DFT results

crystal; system; theory; remark; result
a-HfO2 with a surface OH coverage of 6.7 per nm²; N,N-dimethylaniline adsorbed, 1.19 nm² of surface per supercell; rev-vdW-DF2//r2SCAN+rVV10; "not checked against measurements; one patch of a glass that a learned potential made"; ΔE_ads for the molecularly adsorbed state (negative = stable) -0.96 eV
dissociative ionization of gaseous W(CO)4(OH2) to W(CO)4⁺ + H2O + 2e⁻ by electron impact; -; ωB97M-V//ωB97X-D3(BJ); "not checked against measurements; far from the other functionals"; thermochemical reaction threshold ΔE(0 K) 8.99 eV
bare CoSi2(111), ending in a Si-Co-Si trilayer; "surface Si atom (bonded to 3 Co and 2 Si, and to Cl and Hf of the adsorbate; level with the adsorbate-free surface's top heavy atom; one of 2 alike) beside intact adsorbed HfCl4, coverage 0.91 per nm²"; PBEsol ΔSCF on r2SCAN+rVV10 geometries; "its lab check passed, but had no case like this; at best metastable, as a reacted form is lower"; "BE(Si 2p3/2) relative to the Fermi edge with single-line experimental calibration 99.60 eV; XPS chemical shift of Si 2p3/2 from the substrate component 0.03 eV"
5-layer stack of MoS2 in AbA BcB CbC BaB AbA stacking; stacking written from the bottom layer up, anion sites capitalized; r2SCAN+rVV10; -; unit-cell parameter frozen at the single-layer value 3.171 angstrom
W-O bond breaking by acid hydrolysis (H3O⁺, aqueous) in the WO2(OH)-OWO2OH cluster model of WO3; 3 additional explicit water molecules, 1 M etchant, hydrolysis; ωB97M-V/SMD//B3LYP-D4; "this method missed its lab check; probably too high, as the hydronium must stay beside the bond; the metal has fewer neighbors than in many solids, so may react far more easily than its film; the metal may hold too few waters; ωB97M-V's barriers on metals are below measured ones; forms with a further bridge, which can be much lower, were left out"; "gas-phase electronic contribution to the activation free energy at 25 °C 65.9 kJ mol⁻¹; continuum solvation contribution to ΔG‡ at 25 °C -21.0 kJ mol⁻¹; ΔZPVE term in ΔG‡ (25 °C) 0.5 kJ mol⁻¹; thermal enthalpy contribution to the Gibbs free energy of activation at 25 °C -2.7 kJ mol⁻¹; ΔG‡ − ΔH‡ at 25 °C (entropic term, −TΔS‡) 5.0 kJ mol⁻¹"
gas-phase reaction In(tBu)3 → In(tBu)2 + tBu; -; a collision-limit estimate on r2SCAN-D4//PBE0-D3(BJ); not checked against measurements; "log10 of an upper bound on the high-pressure rate constant in s⁻¹ at 200 °C 2.7; log10 of an upper bound on the high-pressure rate constant in s⁻¹ at 300 °C 5.9; log10 of an upper bound on the high-pressure rate constant in s⁻¹ at 400 °C 8.1"
amorphous Si3N4 (NH2: 4.3 nm⁻², NH: 4.3 nm⁻²); "O atom (in C6O6W; bonded to C, and to Si of the surface) of reacted W(CO)6 (inserted into a surface Si-N bond), coverage = 0.86/nm2"; PBEsol ΔSCF on r2SCAN+rVV10 geometries; "its lab check passed, but had no case like this; one small patch, and a learned potential made the glass; the surface is metastable, as it has a lower form; other products may be lower"; O 1s XPS peak position on a binding-energy scale zeroed at the adsorbate-free surface's vacuum level and calibrated with one measured line 536.19 eV
a-In–Ga–Zn–O with cation ratio In:Ga:Zn = 2:1:1; "In atom (bonded to 6 O; 2.72 Å from the defect) at interstitial H (charge -1; as a hydroxyl; nearest metals Ga at 2.5 Å, Ga at 2.6 Å, In at 2.7 Å, In at 2.7 Å and In at 2.8 Å)"; LAK on r2SCAN geometries; "such values missed their lab check, which had only other elements; a learned potential made the glass; metals trap two of the electrons, and in HSE06 such forms are almost never as stable as charge +1; includes a lasting rearrangement of the glass"; C_Q (e²qQ/h) of ¹¹⁵In 153 MHz
antipolar orthorhombic (Pbca) ZrO2 with Ge on 12.5% of the cation sites, with the dopants filling adjacent cation planes in turn, normal to the polar phase's b axis; stress-free, Zr28Ge4O64 cell; r2SCAN meta-GGA; not checked against measurements; "shortest pseudocubic lattice parameter 5.018 angstrom; intermediate-length cell edge in the pseudocubic setting 5.078 angstrom; pseudocubic long-axis length 5.239 angstrom"
the gas-phase protolysis In(CH3)3 + N2H4 → In(NH2NH)(CH3)2 + CH4; -; ωB97X-D3(BJ); -; "In-N distance (new bond, first product) 2.03 angstrom; MBO of the newly formed In–N bond in product 1 1.03; partial atomic charge (Hirshfeld) on In in product 1 0.61 e; H-C bond length in the second product (bond formed by the reaction) 1.10 angstrom; Mayer bond index for the H-C bond formed in the second product 1.00"
water attack on cluster-modeled SiO2 (Si(OH)3-OSi(OH)F2) with Si-O bond rupture in aqueous solution; associative pathway in pure water, 3 extra explicit H2O; ωB97M-V/C-PCM//B3LYP-D4; "this method missed its lab check; in ωB97M-V/SMD it lies below a neighboring minimum, so is no barrier from that side"; "free energy of activation from the separated reactants to the first transition state at 25 °C (Si–O bond formation with 2 hydrogen transfers) 76.1 kJ mol⁻¹; Gibbs free energy ΔG at 25 °C of the second transition state, in which the Si–O bond breaks and H is transferred, referenced to infinitely separated reactants 73.2 kJ mol⁻¹"
two-atom system of uncharged He and Ir in free space; ΔE = E_pair − ΣE_atom, lowest electronic state identified; scalar-relativistic PBE0; "not checked against measurements; lacks spin-orbit coupling, which matters here"; "energy relative to the separated atoms at R = 0.6 Å 140.9 eV; energy relative to the separated atoms at R = 0.7 Å 80.90 eV; energy relative to the separated atoms at R = 0.8 Å 47.47 eV; energy relative to the separated atoms at R = 0.9 Å 27.95 eV; energy relative to the separated atoms at R = 1 Å 16.31 eV; energy relative to the separated atoms at R = 1.1 Å 9.398 eV"
Ga3≡N• dangling bond near the Al2O3/GaN(0001) interface; 1.1 Å into the GaN from interface 2, the N face, (000-1), of GaN against Al2O3, total charge 0, reaction: N-H + H′2 → N-H′ + HH′; r2SCAN meta-GGA; "one path at one site in one model; not checked against measurements"; "EIS − [E(neutral passivated site) + E(H2, gas)] 0.97 eV; transition-state energy relative to the isolated neutral passivated site and gas-phase H2 2.80 eV; energy of the reaction end point, taking the isolated charge-neutral passivated site plus H2(g) as zero 0.97 eV"
amorphous In-Ga-O with In:Ga = 1:1; O atom (bonded to 3 In and 1 Ga at 2.11 to 2.20 Å), melt-quench model no. 2, without defects; LAK on r2SCAN geometries; "such values missed their lab check; a learned potential made the glass"; NQCC C_Q for ¹⁷O -2.34 MHz
acetone adsorbed on bare Co(0001); associative (non-dissociative) adsorption at 1.19 nm⁻²; vdW-DF2; -; shortest C(adsorbate)-Co(surface) bond length 2.10 angstrom
tetragonal (P42/nmc) Hf0.5Zr0.5O2 with Sc on 6.25% of the cation sites and compensating vacancies on 1.56% of the O sites; clamped to the polar phase's (111) plane at +3% biaxial strain, in its own lowest orientation, one quasi-random Hf15Zr15Sc2O63 cell; DFT-LDA; "the same calculation in r2SCAN+rVV10 missed its lab check; the tetragonal cell is distorted, and is tetragonal only on average"; "mean static dielectric constant at fixed strain 26.9; static relative permittivity perpendicular to the film plane, strain held fixed, 4-fold axis inclined about 55° to the normal 23.5; smallest principal static relative permittivity, strain-clamped 21.0; intermediate principal static dielectric constant at constant strain 28.8; largest principal static dielectric constant at fixed strain 30.9"